{"compound": "monoclinic TiCr2K2Te6", "space_group": "C2/m", "method": "r²SCAN+rVV10", "saturation magnetisation μ_0M_s [T]": 0.21, "spin polarization P at the Fermi energy [%]": 92}
{"compound": "tetragonal MnCsF4", "space_group": "P4/n", "method": "r²SCAN+U", "saturation magnetisation μ_0M_s [T]": 0.46}
{"compound": "trigonal Fe3Mn2V4", "space_group": "P-3m1", "method": "DFT-r2SCAN", "saturation magnetisation μ_0M_s [T]": 0.50, "spin polarization P at the Fermi energy [%]": 34}
{"compound": "monoclinic AuNiSr3", "space_group": "C2/m", "method": "DFT-r2SCAN", "saturation magnetisation μ_0M_s [T]": 0.016, "spin polarization P at the Fermi energy [%]": 12}
{"compound": "hexagonal Al3TiHf2", "space_group": "P63/mmc", "method": "DFT-r2SCAN", "saturation magnetisation μ_0M_s [T]": 0.094, "spin polarization P at the Fermi energy [%]": 36}
{"compound": "AgMnVCl6", "space_group": "P-31c", "method": "r²SCAN+U", "saturation magnetisation μ_0M_s [T]": 0.39}
{"compound": "Ni5Pt3", "space_group": "Cmmm", "method": "DFT-r2SCAN", "saturation magnetisation μ_0M_s [T]": 0.63, "spin polarization P at the Fermi energy [%]": -71}
{"compound": "monoclinic PuAc2Tl3Se6", "space_group": "C2/m", "method": "r²SCAN+rVV10", "saturation magnetisation μ_0M_s [T]": 0.15}
{"compound": "monoclinic AmY3S6", "space_group": "P21/m", "method": "DFT-r2SCAN", "saturation magnetisation μ_0M_s [T]": 0.30}
{"compound": "rhombohedral InNi9Sc2", "space_group": "R-3m", "method": "DFT-r2SCAN", "saturation magnetisation μ_0M_s [T]": 0.15, "spin polarization P at the Fermi energy [%]": -44}
{"compound": "NiZr6Br15", "space_group": "Im-3m", "method": "r²SCAN+rVV10", "saturation magnetisation μ_0M_s [T]": 0.019, "spin polarization P at the Fermi energy [%]": 94}
{"compound": "cubic Co21Mn2B6", "space_group": "Fm-3m", "method": "DFT-r2SCAN", "saturation magnetisation μ_0M_s [T]": 1.50, "spin polarization P at the Fermi energy [%]": -49}